Within RPBE//r2SCAN+rVV10, the reaction Zr* + 4 F* + CH3SH(g) → Zr vacancy + ZrF3(SCH3)(g) + HF(g) at a top Zr atom (originally bonded to 6 F; already out on the surface, 6.4 Å from its lattice site) on fluorinated monoclinic ZrO2(-111), with 18.0 F per nm² (in a rebuilt form of the surface, 1.33 nm² cell) (remark: r2SCAN+rVV10 missed its lab check on which materials etch; the surface has many rebuilt forms, and lower ones may exist; the surface is metastable, as it has a lower form) is found to have an overall reaction energy, normalized per atom removed of 1.92 eV. gaseous BMe2(Me-amd)⁺ (doublet, cation of: (N,N'-dimethylacetamidinato)dimethylborane) was studied in ωB97X-D3(BJ), where its B partial atomic charge (Hirshfeld) equals 0.15 e, its Hirshfeld partial charge on each Me ligand equals -0.05 e, its net Hirshfeld charge on the N,N'-dimethylacetamidinato (Me-amd) ligand equals 0.94 e, its Hirshfeld spin population on the B atom equals 0.02, its Hirshfeld spin density on each methyl ligand equals 0.01 and its Hirshfeld spin population on the N,N'-dimethylacetamidinato ligand equals 0.97. Within r2SCAN+rVV10, the reaction O-H* + SiMe(NMe2)3 → O-SiMe(NMe2)2* + HNMe2 (first ligand exchange) on amorphous SiO2 with a surface OH density of 4.1 nm⁻² (in-plane supercell area of 1.45 nm²) (remark: one patch of a glass that a learned potential made) is found to have an ε_HOMO of the product slab relative to the vacuum level after removal of any volatile product of -5.53 eV, a vacuum-referenced LUMO level of the slab after the step and desorption of any gaseous product of -1.48 eV and a reaction-induced change in the cell's outward surface dipole, with any gaseous byproduct removed, relative to the surface before the step of 0.35 e Å. Within r2SCAN + one-dimensional multiphonon theory with HSE06 coupling, interstitial W in monoclinic HfO2 (space group P21/c) (net spin 1 μB at charge +1 and 0 μB at charge 0) (remark: the spin is unsure; other routes probably dominate; such values missed their lab check badly, and real capture can be far faster) is found to have a direct NMP electron capture cross section, 300 K, charge state +1 of 2.5e-14 cm². Within harmonic transition-state theory on rev-vdW-DF2, the formation of SiHI2* and H* from SiH2I2* on the Ni/Si-terminated NiSi(111) slab with I preadsorbed at an areal density of 5.2 nm⁻² (in-plane cell area 1.16 nm²) (remark: this method missed its lab check on clean surfaces' barriers; the layer rearranges into a higher form than its reference, and a lower one may exist) is found to have a log10 of the reactive uptake coefficient at 300 °C, excluding site blocking by the layer of -7.4. Within detailed balance with unit sticking on optB88-vdW//rev-vdW-DF2, Co(EtCp)2 adsorbed on Co/Si-terminated CoSi2(110) (remark: the same calculation in rev-vdW-DF2 missed its lab check on binding energies) is found to have a log₁₀ of the desorption rate coefficient in s⁻¹ at 200 °C of 0.2, a log₁₀ of the desorption rate coefficient in s⁻¹ at 300 °C of 3.4 and a log₁₀ of the desorption rate coefficient in s⁻¹ at 400 °C of 5.7. solid C6H18AsCl2NSi2 (SMILES C[Si](C)(C)N([As](Cl)Cl)[Si](C)(C)C) (molecular crystal, space group P-1, 2 formula units per primitive cell) was studied in r2SCAN+rVV10//rev-vdW-DF2 (remark: the same calculation in rev-vdW-DF2 missed its lab check on differences between like compounds; melting and decomposition are ignored), where its common logarithm of the equilibrium vapor pressure in Pa at 25 °C equals -0.1, its common logarithm of the equilibrium vapor pressure in Pa at 50 °C equals 1.2, its common logarithm of the equilibrium vapor pressure in Pa at 100 °C equals 3.1, its common logarithm of the equilibrium vapor pressure in Pa at 150 °C equals 4.6 and its sublimation point at 1 Torr equals 346 K. Within ωB97X-D3(BJ), the gas-phase silylation reaction RhCl(CO)2 + Si2Cl6 → Rh(SiCl3)(CO)2 + SiCl4 (remark: an atom bridges the metal and another atom in the product) is found to have a length of the newly formed Rh–Si bond in the first product of 2.24 Å, a Mayer bond order between the newly bonded Rh and Si atoms in the first product of 0.88 and a q_Hirshfeld(Rh) in product 1 of 0.06 e. Within RPBE on r2SCAN+rVV10 geometries, a shorted capacitor of polar (Pca21) ZrO2 (001) between W(110) electrodes (8 cation planes thick, bcc W strained to fit the film, abrupt single-domain model, polarization counted from cubic fluorite, with 1/2 O added for each outermost cation at its top interface, polarized toward the top interface) (remark: not checked against measurements) is found to have a change in conduction band offset at the top electrode relative to the stoichiometric interface of -0.62 eV. A Ga atom (bonded to 4 O; 3.65 Å from the defect) at an O vacancy holding two H (charge 0; as two H on metals; the missing O was bonded to 1 In and 2 Zn; nearest metals Zn at 2.0 Å, In at 2.0 Å, Zn at 2.3 Å, In at 3.2 Å and Ga at 3.5 Å) in In-Ga-Zn oxide (amorphous, 3:1:2 metal atomic ratio) was studied in r2SCAN meta-GGA (remark: not checked against measurements; a learned potential made the glass; with the core hole its sign may differ), where its initial-state gallium 1s core-electron binding energy minus its mean value in the film without defects equals 0.06 eV and its Ga 1s binding energy shift without final-state effects, relative to the same atom in the absence of the defect equals -0.06 eV. Within r2SCAN+rVV10, the reaction ZnEt2 → ZnEt* + Et* (dissociative adsorption) on clean rutile TiO2(110) (A = 1.15 nm² per surface cell) (remark: sensitive to the slab's thickness) is found to have a q_B(reacting Ti, TS) of 2.30 e, a q_B(reacting O, TS) of -1.16 e, a q_B(reacting Zn, TS) of 0.91 e and a q_B(reacting C, TS) of -0.51 e. Within PBE0-D3(BJ)/SMD//B3LYP-D4, the aqueous cleavage of the Si-C bond of Si(OH)F2-CH2SiH3 (a cluster model of SiC or SiCO) by water (helped by ethylenediamine) (3 further explicit waters, etchant at 1 mol/L, associative path) (remark: this method missed its lab check) is found to have a Gibbs energy of activation at 25 °C taken as the largest increase from the reactants or any preceding minimum of 131.2 kJ mol⁻¹ and a log₁₀(k_TST/s⁻¹) per bond (25 °C, [etchant] = 1 M) of -10.2. Within DFT (PBEsol), H diffusion in fcc Cu (bulk) (remark: the same calculation in r2SCAN missed its lab check) is found to have a diffusion activation energy Q, including any defect formation of 0.40 eV. Cl on O's site in amorphous InGaZnO4 (cooled at 3 K/ps) (at an O site originally bonded to Ga at 1.87 Å, Zn at 2.06 Å, In at 2.12 Å) was studied in DD-PBE0 (remark: a learned potential made the glass; not checked against measurements; one site in one model), where its Fermi level, counted upwards from the conduction band minimum, at which the ion takes two electrons and parts into a neutral O vacancy and a distant ion (charge +1) equals 0.31 eV. A defect pair of a substitutional vanadium impurity and a nickel vacancy in fcc nickel (in the lowest-energy configuration along its migration path) was studied in DFT (PBEsol) (remark: the same calculation in RPBE missed its lab check), where its minimum principal component of the elastic dipole tensor (positive = expansive) equals -4.8 eV, its intermediate eigenvalue of the elastic dipole tensor (positive for lattice expansion) equals -3.4 eV and its largest principal value of the elastic dipole tensor (positive for lattice expansion) equals -3.3 eV. A defect pair of calcium on the aluminum site and the hydrogen interstitial in wurtzite aluminium nitride (charge +1, spin 1/2, about C1 symmetry, nucleus: Al with 4 N at 1.85 to 1.94 Å, 1.94 Å from the atom with the most spin) was studied in r2SCAN on HSE06 geometries, where its aluminum-27 nuclear quadrupole coupling eQV_zz/h equals 8.71 MHz and its site spin magnetisation (Voronoi-cell integration) equals -0.003 electrons. O on N's site next to interstitial H in h-BN (space group P63/mmc) (at the measured lattice, charge 0, Cs symmetry, local vibrational mode: the only one, mainly a stretch of B-H) was studied in r2SCAN meta-GGA (remark: the neighbours' giving way would lower it by roughly 1%), where its anharmonic fundamental frequency in the independent-mode approximation equals 2578 cm^-1, its anharmonic v = 0 → 2 transition wavenumber equals 5090 cm^-1, its ν_anh(0→1) with D replacing H equals 1904 cm^-1, its anharmonic H/D frequency ratio equals 1.354 and its relative frequency shift due to anharmonicity Δν_anh/ν_harm equals -2.7 %. Vacancy-mediated migration of gold in NbC (niobium(IV) carbide) (space group Fm-3m) (substitutional on the C site, paired with V_C) was studied in PBEsol on r2SCAN geometries (remark: the same calculation in r2SCAN missed its lab check; the ideal crystal is unstable in this method), where its activation energy of diffusion at a fixed vacancy concentration equals 3.29 eV. A defect pair of magnesium on the aluminum site and nitrogen on the oxygen site in corundum (aluminium oxide) (charge +1, spin 1/2, about C1 symmetry, nucleus: Al with 6 O at 1.83 to 1.98 Å, 2.84 Å from the atom with the most spin) was studied in HSE06 hybrid DFT (remark: the isotropic part lacks core polarization), where its smallest-magnitude principal value of the ²⁷Al hyperfine tensor equals 15.9 MHz, its intermediate-magnitude principal component of A(²⁷Al) equals 16.6 MHz and its ²⁷Al principal hyperfine constant A_ii (largest in magnitude) equals 23.5 MHz. Within PBEsol ΔSCF on r2SCAN+rVV10 geometries, an N atom (in C6H14N; bonded to 2 C, and to Ga of the surface) of the adsorbed product of the step SiH3(NiPr2) → SiH3* + NiPr2* on bare GaAs(110) (coverage 0.74 per nm²) (remark: its lab check passed, but had no case like this; the product may have lower forms) is found to have a BE(N 1s) relative to E_vac of the surface prior to adsorption (single-line experimental calibration) of 401.97 eV. Within r2SCAN meta-GGA, a Ga atom (bonded to 6 O at 1.87 to 2.17 Å) in amorphous indium-gallium oxide (3:1 In:Ga) (quenched sample no. 5, free of defects) (remark: such values missed their lab check; a learned potential made the glass) is found to have a quadrupole interaction constant C_Q of the ⁷¹Ga nucleus of 13.5 MHz and a η_Q of 0.65. An O atom (bonded to 2 In and 1 Zn at 2.04 to 2.15 Å) in In-Ga-Zn oxide (amorphous, 1:2:1 metal atomic ratio) (quenched sample no. 5, free of defects) was studied in r2SCAN meta-GGA (remark: such values missed their lab check; a learned potential made the glass), where its nuclear quadrupole coupling constant C_Q of ¹⁷O equals -2.76 MHz and its η_Q equals 0.83. Within r2SCAN-D4//ωB97X-D3(BJ), gaseous MnCp(CO)(CNMe) (name: carbonyl(cyclopentadienyl)(methyl isocyanide)manganese) (remark: not checked against measurements; a ground state's spin is unsure) is found to have a VEA of 0.42 eV and an EA_adiab of 1.32 eV. An In atom (bonded to 6 O at 2.08 to 2.44 Å) in amorphous In-Ga-Zn oxide (In:Ga:Zn = 3:1:1) (defect-free, quenched sample 8) was studied in HSE06 on r2SCAN geometries (remark: such values missed their lab check, which had only other elements; a learned potential made the glass), where its quadrupole coupling constant C_Q of ¹¹⁵In equals -144 MHz.